First-principles data

With r2SCAN meta-GGA, we obtain for Pb₂UTeO₈ in P2₁/c, no. 14 a 46 component of the elastic stiffness tensor in Voigt notation of 2.5 GPa.
With r²SCAN+rVV10, we obtain for NaMgPSO3·9H2O in P21 a pressure derivative of the band gap of 155 meV/GPa, a calculated band gap volume deformation potential of -5.35 eV, a calculated dE_g^dir/d ln V of -5.36 eV and a hydrostatic bulk modulus of 34.6 GPa.
With r2SCAN meta-GGA, we obtain for ScZr₂ in Cmcm, no. 63 a density of states at the Fermi level of 1.00 per eV per atom.
Calculations on C₁₆H₁₆O₇ in Fdd2, no. 43 with r²SCAN+rVV10 yield a minimum C–H interatomic distance of 1.08 Å and a minimum C–O interatomic distance of 1.37 Å.
Calculations on Ba₂Ag(PO₄)₂ in C2/m, no. 12 with r2SCAN meta-GGA yield a 46 component of the elastic stiffness tensor in Voigt notation of 5.4 GPa.
With r2SCAN meta-GGA, we obtain for Ni5Sn7 in I4mm a volume-normalized absorption cross section of a small nanosphere in water (400–700 nm) of 13 μm²/μm³ and a volume-normalized absorption cross section of a small nanosphere in water (700–1350 nm) of 5.0 μm²/μm³.
Calculations on Ba₁₂CaAg₅ in Immm, no. 71 with r2SCAN meta-GGA yield a formation energy from the elements of -0.13 eV atom⁻¹.
Calculations on delafossite AgScO₂ with r2SCAN meta-GGA yield a DOS effective mass md* of the conduction band of 0.79 m0, an effective DOS Nc (T = 300 K) of 1.8e+19 cm^-3, an energy difference between the first and second conduction bands of 2.04 eV, a hole effective mass mh* of 0.94 m0, a DOS effective mass m*_DOS (holes) of 4.0 m0 and an effective valence band density of states (300 K) of 2e+20 cm^-3.